Calculated properties

Compound, Case, Functional, Remark, Result
vacuum-separated ZrO2 (011) slab containing 10 cation layers and constructed from the monoclinic structure (space group P21/c), pristine surface, r2SCAN+rVV10, this method missed its lab check, "expansion (+) or contraction (−) of the 1–2 cation layer spacing relative to bulk (numbering starts at the outermost layer, both faces averaged) -17.1 %; expansion (+) or contraction (−) of the 2–3 cation layer spacing relative to bulk (numbering starts at the outermost layer, both faces averaged) 5.9 %; expansion (+) or contraction (−) of the 3–4 cation layer spacing relative to bulk (numbering starts at the outermost layer, both faces averaged) -2.9 %; expansion (+) or contraction (−) of the 4–5 cation layer spacing relative to bulk (numbering starts at the outermost layer, both faces averaged) 1.0 %; expansion (+) or contraction (−) of the 5–6 cation layer spacing relative to bulk (numbering starts at the outermost layer, both faces averaged) -1.2 %"
vacuum-separated HfO2 (110) slab containing 8 cation layers and constructed from the monoclinic structure (space group P21/c), adsorbate-free (1 × 2) surface unit cell, r2SCAN+rVV10, this method missed its lab check, "expansion (+) or contraction (−) of the 1–2 cation layer spacing relative to bulk (numbering starts at the outermost layer, both faces averaged) -16.5 %; expansion (+) or contraction (−) of the 2–3 cation layer spacing relative to bulk (numbering starts at the outermost layer, both faces averaged) 7.3 %; expansion (+) or contraction (−) of the 3–4 cation layer spacing relative to bulk (numbering starts at the outermost layer, both faces averaged) -5.1 %; expansion (+) or contraction (−) of the 4–5 cation layer spacing relative to bulk (numbering starts at the outermost layer, both faces averaged) 2.9 %"
a free-standing (001) film of 6 cation layers cut from monoclinic (P21/c) Hf0.5Zr0.5O2, "Hf and Zr in alternate planes, with 2 NH3 taken up on each face per 27 Å² cell", r2SCAN+rVV10, not checked against measurements; sensitive to the arrangement of H, "Δd_1,2/d_bulk (cation layers counted from the higher-vacuum-level face) 0.6 %; Δd_2,3/d_bulk (cation layers counted from the higher-vacuum-level face) 0.0 %; Δd_3,4/d_bulk (cation layers counted from the higher-vacuum-level face) 0.1 %; Δd_4,5/d_bulk (cation layers counted from the higher-vacuum-level face) 0.0 %; Δd_5,6/d_bulk (cation layers counted from the higher-vacuum-level face) 0.5 %"